Crystal & Space group & Case & Theory & Curie-Weiss temperature by the fit to orders in HSE06 [K] \\
\hline
Mg3Mn2O5 & R-3m & transition: Néel & HSE06 fit to orders & -321 \\
CuFeSc$_{2}$O$_{5}$ & P$\bar{6}$m2, No. 187 & transition: Néel & HSE06 fit to orders & -1285 \\